Calculated properties

Q: What does RPBE on rescaled r2SCAN geometries give for He trapped at a vacancy of Al in Mo3Al (space group Pm-3n) (remark: not checked against measurements)?
A: The log10 of the vacancy-to-host-atom ratio at which half of the helium is trapped at 100 °C is -37.1, the log10 of the vacancy-to-host-atom ratio at which half of the helium is trapped at 400 °C is -20.7 and the log10 of the vacancy-to-host-atom ratio at which half of the helium is trapped at 800 °C is -13.1.

Task: estimate the RPBE on rescaled r2SCAN geometries result for one He atom captured by the N monovacancy in MoN (space group Pnma) (remark: not checked against measurements).
Answer: log10 of the vacancy-to-host-atom ratio at which half of the helium is trapped at 100 °C -14.7, log10 of the vacancy-to-host-atom ratio at which half of the helium is trapped at 400 °C -8.6 and log10 of the vacancy-to-host-atom ratio at which half of the helium is trapped at 800 °C -5.8